Simulation summary

- Ca3Ag2F8 [P2/m]: r²SCAN mean Bader charge (Ag) 0.74 e, mean Bader charge (Ca) 1.68 e, mean Bader charge (F) -0.82 e
- BaPtSb [P$\bar{6}$m2]: r²SCAN+rVV10 mean Bader charge (Ba) 1.34 e, mean Bader charge (Pt) -1.10 e, mean Bader charge (Sb) -0.24 e
- Sc$_{2}$MgAg$_{3}$ [P$\bar{3}$m1]: r²SCAN mean Bader charge (Sc) 1.55 e, mean Bader charge (Mg) 1.53 e, mean Bader charge (Ag) -1.54 e
- C$_{10}$H$_{16}$N$_{4}$Se$_{3}$ [P2$_{1}$]: r²SCAN+rVV10 mean Bader charge (C) 0.41 e, mean Bader charge (H) 0.04 e, mean Bader charge (N) -1.29 e, mean Bader charge (Se) 0.15 e
- V$_{6}$IrGa [Amm2]: r²SCAN mean Bader charge (V) 0.50 e, mean Bader charge (Ir) -2.20 e, mean Bader charge (Ga) -0.80 e
- Ce$_{2}$EuS$_{2}$F$_{4}$ [I4/mmm]: r²SCAN mean Bader charge (Ce) 2.02 e, mean Bader charge (Eu) 1.83 e, mean Bader charge (S) -1.26 e, mean Bader charge (F) -0.84 e
- HfZr$_{3}$O$_{8}$ [I$\bar{4}$2m]: r²SCAN mean Bader charge (Hf) 2.74 e, mean Bader charge (Zr) 2.70 e, mean Bader charge (O) -1.36 e
- Cu8AgAl4 [Pmm2]: r²SCAN mean Bader charge (Cu) -0.71 e, mean Bader charge (Ag) -0.25 e, mean Bader charge (Al) 1.48 e